Simulation summary

compound & system & method & remark & Ga 2p core-level binding energy shift relative to the Ga average in the defect-free film [eV] \\
\hline
underdense amorphous InGaZnO$_4$ of density 5.53 g/cm³ & Ga atom (neighbours O at 1.82, 1.84 and 1.87 Å; H at 1.62 Å; nearest metal Ga at 3.06 Å; 1.62 Å from the defect) at an O vacancy holding two H (charge +2; as one H on metal and a hydroxyl; the missing O was bonded to 3 In and 1 Ga; nearest metals Ga at 1.9 Å, In at 2.3 Å, In at 2.4 Å, In at 2.6 Å and In at 3.5 Å) & HSE06 ΔSCF on r2SCAN geometries & not checked against measurements; a learned potential made the glass; includes a lasting rearrangement of the glass; without the cell's charged background, about 0.2 eV higher per unit of positive charge & 0.37 \\